Calculated properties

PBE predicts that Y<sub>4</sub>LaMg<sub>5</sub> (space group P4/mmm) (-1% uniaxial strain along [100]) has a DOS within ~0.2 eV of E<sub>F</sub> of 1.234 states/eV per atom, an E<sub>strain</sub> of 0.146 meV per atom and a σ (uniaxial, tension positive) of -0.205 GPa.